Calculated properties

Crystal & System & Theory & Remark & Result \\
\hline
pristine Mo(110) & O atom (in CH3O; bonded to C, and to 3 Mo of the surface) of reacted Si(nPr)(OMe)3 (split into C5H13O2Si (on Mo) and CH3O (on Mo)), surface coverage 0.65 nm⁻² & RPBE ΔSCF on r2SCAN+rVV10 geometries & its lab check passed, but had no case like this; other products may be lower & core-level O 1s binding energy (from the Fermi level, calibrated to one measured line) 532.10 eV \\
the gas-phase dissociative electron attachment e⁻ + Zr(MeCp)Me(OMe) → Zr(MeCp)(OMe) + CH3⁻ & - & PBE0-D3(BJ)//ωB97X-D3(BJ) & not checked against measurements & thermochemical threshold energy at 0 K 2.98 eV \\
a-SiO2 with a surface OH coverage of 4.1 per nm² & reaction O-H* + Ru(PhEt)(Et-chd) → O-Ru(PhEt)(Et-chd·H)* (Ru(PhEt)(Et-chd) = (1-ethyl-1,4-cyclohexadiene)(ethylbenzene)ruthenium) at a full inhibitor layer of bis(dimethylamino)dimethylsilane (bound by SiMe2(NMe2)2 + H* → SiC4H12N* + C2H7N; 2.1 per nm²), A = 1.45 nm², P = 10 Pa & transition-state theory on HSE06-D3(BJ)//r2SCAN+rVV10 & not checked against measurements; a structure isn't fully relaxed; from a constrained structure, not a true saddle; includes a rearrangement of the surface; one patch of a glass that a learned potential made; the final products' energy is unknown; the slab has a lower form; with estimated vibrations & log10 of the net rate per site in s⁻¹, ignoring competing reactions (150 °C) -42.5; log10 of the net rate per site in s⁻¹, ignoring competing reactions (250 °C) -34.8; log10 of the net rate per site in s⁻¹, ignoring competing reactions (350 °C) -29.6 \\
InGaZnO4 glass & reaction Ga-O + H2 → Ga-H + H-O of one molecule with one Ga-O bond, at one 1.89 Å bond chosen for a low-energy saddle point, where the Ga under attack has 5 O neighbours and the leaving O has 2 Ga and 1 Zn, its other bonds lying at 96° and 149° to this one & r2SCAN+rVV10 & barely checked against measurements; a learned potential made the glass; other bonds change too; probably about 0.2 eV too low, to judge by coupled cluster on molecules; the search is unsure in glasses with a metal; reducing the cations instead may be far more favourable; the attacked bond doesn't fully break & transition-state energy (relative to the free gas and the empty glass) 0.99 eV \\
sp²-bonded amorphous BN & one Kr atom, energetically preferred site in one glass model, centered 3.13 Å from the nearest atom of the unperturbed network, closest approach Kr–B at 3.16 Å & r2SCAN on r2SCAN+rVV10 geometries & not checked against measurements; the glass is a bond-switching model & solution energy (from the free gas, negative if bound) 0.08 eV \\
free-standing ZrO2 slab (parent phase: tetragonal P42/nmc, orientation: (101), cation layers: 5) & indexed in a 3.6 × 3.6 × 5.2 Å basis, double-sided HCl adsorption, 1 per side per 45 Å² cell & LDA on r2SCAN+rVV10 geometries & not checked against measurements & surface energy (mean of both faces, relative to the crystal and free HCl at 0 K) 0.7 J/m2; energy relative to the bulk monoclinic (P21/c) phase and free HCl at 0 K 242.0 meV per cation; energy of the crystal that it was cut from relative to the bulk monoclinic (P21/c) phase 54.7 meV per cation; energy change from the bare film (per HCl taken up, negative if favorable) -2.132 eV \\
bare RuAl(110) surface & C atom (bonded to 3 H and C; one of 2 alike) of intact adsorbed tricarbonyl(2,3-dimethylbutadiene)ruthenium, surface coverage 1.00 nm⁻² & RPBE ΔSCF on r2SCAN+rVV10 geometries & its lab check passed, but had no case like this; at best metastable, as a reacted form is lower; the hole is probably overscreened in this small cell; a charge-transfer final state, so the main line may lie higher & core-level C 1s binding energy (from the Fermi level, calibrated to one measured line) 284.85 eV \\
unsupported (001) nanosheet comprising 6 cationic layers of orthorhombic Pca21-HfO2 & bulk P ∥ c, clean slab, +/− faces set by P as cut & one-shot HSE06 on r2SCAN+rVV10 orbitals and geometries & not checked against measurements; the film left that phase as it relaxed, and what it became depends on the search; the k-mesh can miss a band edge & ionisation energy (polarization's positive face) 8.19 eV; ionisation energy (polarization's negative face) 8.19 eV; electron affinity (polarization's positive face) 2.76 eV; electron affinity (polarization's negative face) 2.76 eV; calculated band gap (counting any surface states) 5.4 eV \\